First-principles data

elementary step SiH$_3$N(C(CH$_3$)(NCH$_3$))(CH$_3$)* → SiH$_3$* + Me-amd* on the (111) surface of copper, Me-amd: N,N'-dimethylacetamidinate by RPBE//rev-vdW-DF2 (remark: not checked against measurements) → ΔE of reaction with adsorbates at infinite separation -0.35 eV
reaction Ru(C6H6)(chd)* + O* → Ru(C6H6)* + cyclo[CH(O)CH2CH2CHCHCH]* on Ru(10-15), chd: 1,3-cyclohexadiene by r2SCAN+rVV10//rev-vdW-DF2 (remark: this method puts whole depositions too far uphill) → ΔE of reaction with adsorbates at infinite separation -0.79 eV
CH$_3$C(CH$_3$)CH$_3$(a) → CH$_3$C(CH$_2$)CH$_3$(a) + H(a) on the (110) face of CsCl-prototype RuSi terminated by both Ru and Si by rev-vdW-DF2 (remark: not checked against measurements) → ΔE of reaction with adsorbates at infinite separation -0.07 eV
clean TiN(100), reaction TiCl4 → TiCl3* + Cl* at a full inhibitor layer of acetic acid (bound by AcOH → C2H3O2* + ½ H2; 5.6 per nm²), less one molecule per cell,, 1.78 nm² of surface per supercell by rev-vdW-DF2//r2SCAN+rVV10 (remark: not checked against measurements) → energy change of reaction from isolated reactants to adsorbed products -0.95 eV
conversion of adsorbed NH$_3$ and adsorbed iodine into adsorbed NH$_2$ and adsorbed HI on Mo(110) by r2SCAN+rVV10//rev-vdW-DF2 (remark: not checked against measurements) → ΔE of reaction with adsorbates at infinite separation 1.76 eV
Si(111) with one F bonded to every outermost Si atom, etch step (*Si)2SiF2 + HF(g) → (*Si)SiF3 + *SiH (HF breaking the Si-Si back bond; once the site has reacted with 1 F2), periodic surface cell, 1.15 nm² in area by r2SCAN+rVV10 (remark: not checked against measurements; an adsorbed atom starts beneath the surface; other bonds change too) → reaction energy relative to the separated reactants -1.23 eV
fragmentation of adsorbed SiH$_3$SiH into SiH$_3$ and SiH adspecies on Si-terminated TaSi$_2$(10$\bar{1}$2) by rev-vdW-DF2 (remark: not checked against measurements) → ΔE of reaction with adsorbates at infinite separation -0.28 eV
β-Si$_3$N$_4$(0001), surface coverage 6.0 NH$_2$ nm⁻² and 6.0 NH nm⁻², reaction N-H* + N-SiH2Cl* → (N)2SiH2* + HCl (later ligand exchange; following N-H* + SiH2Cl2 → N-SiH2Cl* + HCl; the grafted Si is bonded to one NH of the surface), slab model with a 1.50 nm² lateral cell by RPBE//r2SCAN+rVV10 (remark: not checked against measurements; may be largely strain; other bonds change too) → E$_{rxn}$ to fully separated products 1.53 eV, ΔE$_{rxn}$ (adsorbed products, before desorption) 1.09 eV, desorption energy of the gaseous product 0.44 eV
a-HfO$_2$ with an OH site density of 6.7 sites/nm², reaction [C2H5S]* + HfCp(NMe2)3 → NMe2* + [C2H5S]Hf(C5H5)(NMe2)2 (HfCp(NMe2)3 = (cyclopentadienyl)tris(dimethylamido)hafnium) at a full inhibitor layer of ethanethiol (bound by EtSH + OH* → C2H5S* + H2O; 3.3 per nm²), 1.19 nm² of surface per supercell by HSE06-D3(BJ)//r2SCAN+rVV10 (remark: not checked against measurements; one patch of a glass that a learned potential made; the separated products may be too high) → ΔE, separated reactants → separated products 0.07 eV
otherwise hydrogen-terminated Si(111) surface, reaction CH3* + H* → CH4(g) (recombinative desorption) at two neighbouring top atoms (Si-CH3 and Ge-H), slab model with a 1.15 nm² lateral cell by r2SCAN+rVV10 (remark: not checked against measurements; a state with two lone dangling bonds may have a lower, spin-polarized form) → E$_{rxn}$ to fully separated products 1.84 eV, ΔE$_{rxn}$ (adsorbed products, before desorption) 1.74 eV, desorption energy of the gaseous product 0.09 eV
a-SiO$_2$ with an OH site density of 4.1 sites/nm², reaction [C4H9O3P]H* + Hf(NMe2)4 → [C4H9O3P]Hf(NMe2)3* + HNMe2 (Hf(NMe2)4 = tetrakis(dimethylamido)hafnium) at a full inhibitor layer of butylphosphonic acid (bound by BuPO3H2 + OH* → PC4H10O3* + H2O; 3.4 per nm²), less one molecule per cell,, 1.45 nm² of surface per supercell by HSE06-D3(BJ)//r2SCAN+rVV10 (remark: not checked against measurements; a chelated product may be lower; one patch of a glass that a learned potential made; the slab has a lower form) → energy change of reaction from isolated reactants to adsorbed products -2.93 eV, ΔE, separated reactants → separated products -2.14 eV
the reaction SiBrN(CH3)2* → SiN(CH3)2* + Br* on Si-terminated C54-TiSi2(111) by optB88-vdW//rev-vdW-DF2 (remark: not checked against measurements) → ΔE of reaction with adsorbates at infinite separation 0.30 eV
decomposition of adsorbed SiHCl to adsorbed SiCl and adsorbed H on the silicon-terminated (10$\bar{1}$1) face of hexagonal MoSi$_2$ by rev-vdW-DF2 (remark: not checked against measurements) → ΔE of reaction with adsorbates at infinite separation -0.48 eV
*CF$_3$ → *CF$_2$ + *F over Rh(111) by RPBE//rev-vdW-DF2 (remark: not checked against measurements) → ΔE of reaction with adsorbates at infinite separation 0.11 eV
surface step SiCl$_2$OC(CH$_3$)(CHC(CH$_3$)(O))* → SiClOC(CH$_3$)(CHC(CH$_3$)(O))* + Cl* on the Si-terminated CoSi$_2$(111) surface by rev-vdW-DF2 (remark: not checked against measurements) → ΔE of reaction with adsorbates at infinite separation 0.10 eV
amorphous MgSiO3, reaction Mg-O + H2O → Mg-OH + H-O of one molecule with one Mg-O bond, at one 2.35 Å bond picked as typical, with the attacked Mg bonded to 6 O, and the leaving O to 1 Si and 3 Mg at angles of 79°, 113° and 126° to the bond by rev-vdW-DF2 on r2SCAN+rVV10 geometries (remark: the same calculation in r2SCAN+rVV10 missed its lab check on reaction energies; a learned potential made the glass; other bonds change too; the search is unsure in glasses with a metal; the molecule falls apart with no barrier) → reaction energy ΔE referenced to the isolated molecule and the bare glass, negative if favorable 0.61 eV